First-principles data

r2SCAN meta-GGA run on Pr-Pb-Bi compound Pr₅Pb₂Bi₂ (Cmce, No. 64) finished: calculated density = 8.47 g/cm^3, energy above the convex hull of competing phases = 8 meV/atom, density of states at the Fermi energy = 0.74 per eV per atom
r²SCAN+rVV10 run on Mo₂TeSe₃ (0001) (P3m1, No. 156) (remark: edges about 0.4 eV deeper on a face of like energy) finished: semilocal electron affinity χ = E_vac − E_C = 4.00 eV, ionisation energy I at the semilocal level = 4.60 eV
r2SCAN meta-GGA run on Li-Rh-Zn compound Li₃Rh₂Zn₄ (P-3m1, No. 164) finished: formation energy = -0.38 eV/atom
r²SCAN+rVV10 run on Cu₂MgSiSe₃S (Pmn2₁, No. 31) finished: Wulff-averaged surface energy = 0.50 J/m^2, fractional area of the dominant set of symmetry-equivalent faces on the Wulff polyhedron = 38 %, Wulff shape flatness = 1.491, energy of formation of a 5 nm nanocrystal = -0.592 eV/atom
r2SCAN meta-GGA run on zirconium tin silicide Zr₅Sn₃Si (P6₃/mcm, No. 193), (10-10) surface plane (remark: on (10−10), next to Zr) finished: dissociation barrier of adsorbed CH₄ (r2SCAN) = 0.43 eV, r2SCAN activation energy for CH₄ dissociation from the gas phase = 0.327 eV, r2SCAN dissociative adsorption energy of CH₄ (adjacent fragments) = -0.45 eV, r2SCAN TS energy for CH₄ dissociation relative to the gas-phase molecule and clean surface = 0.33 eV
r2SCAN meta-GGA run on Zr₅BBi₃ (21-30) (P6₃/mcm, No. 193) finished: work function φ = 4.03 eV
r²SCAN+rVV10 run on LiGe₂As₃ (021) (Cc, No. 9) (remark: perhaps lowered by a distortion) finished: surface energy σ = 0.69 J/m^2
HSE06 hybrid DFT run on TlSc31O32(O2)16 (Cm) finished: calculated band gap = 4.47 eV
RPBE run on W-Zn-Al compound WZnAl₂ (I4/mmm, No. 139), (112) surface plane finished: adsorption energy of atomic hydrogen at the GGA-RPBE level = -0.56 eV, adsorption energy of atomic nitrogen at the GGA-RPBE level = -1.26 eV, RPBE adsorption energy of H relative to that of N = 0.70 eV
r²SCANh run on Mg4Hg3ZnSi8P16 (I-4) finished: formation energy = -0.37 eV/atom
r2SCAN meta-GGA run on zirconium tantalum nitride ZrTa₂N (P4/nmm, No. 129), (001) surface plane, slab: large finished: r2SCAN E_ad(CO) = -0.995 eV
r2SCAN meta-GGA run on A15 Nb3Os (Pm-3n), (110) surface finished: surface energy σ = 2.91 J/m^2
r2SCAN meta-GGA run on ytterbium silicide Yb₅Si₃ (I4/mcm, No. 140) finished: bulk modulus = 53 GPa
r2SCAN meta-GGA run on niobium silicide NbSi (Fm-3m, No. 225) finished: formation energy = -0.23 eV/atom
r2SCAN meta-GGA run on Y-Mg-Fe compound YMgFe₄ (F-43m, No. 216), (111) surface plane finished: surface energy σ = 1.64 J/m^2
r2SCAN meta-GGA run on AuScO2 (P63/mmc) (remark: no self-trapped carrier was found) finished: self-trapping energy for holes = 0.00 eV
r2SCAN meta-GGA run on mercury cadmium oxide HgCd₄O₅ (R-3m, No. 166) finished: calculated density = 8.54 g/cm^3, energy above the convex hull of competing phases = 7 meV/atom, cohesion energy = 2.98 eV/atom
r²SCAN+rVV10 run on tungsten nitride W₅N₆ (P6₃/mcm, No. 193), Vac_W⁰ finished: change in net magnetic moment per vacancy = 0.00 μ_B
GW (G0W0 from HSE06) run on Ag₂HgSiSe₄ (I-42m, No. 121), start: HSE06 finished: calculated band gap = 1.17 eV
HSE06 hybrid DFT run on scandium indium sulfide ScInS₃ (Cmc2₁, No. 36) finished: calculated band gap = 2.65 eV
HSE06 hybrid DFT run on zircon-type LuCrO₄ finished: magnetic moment per atom = 0.00 μB/atom
r2SCAN meta-GGA run on TiTa2 (P42/mnm) finished: elongation ratio of the Wulff shape = 1, Wulff shape flatness = 1.02, fractional area of the dominant set of symmetry-equivalent faces on the Wulff polyhedron = 20.7 %, Wulff-averaged surface energy = 2.42 J/m^2, energy of formation of a 5 nm nanocrystal = 0.372 eV/atom, sphericity Ψ of the equilibrium particle shape = 0.98
r2SCAN meta-GGA run on Au2InGa (P21/m) finished: average volume per atom = 19.5 A^3/atom
HSE06 hybrid DFT run on AgIn₂AsSe₂ (I-4m2, No. 119) finished: calculated minimum direct band gap = 0.54 eV, calculated fundamental gap including spin–orbit effects = 0.45 eV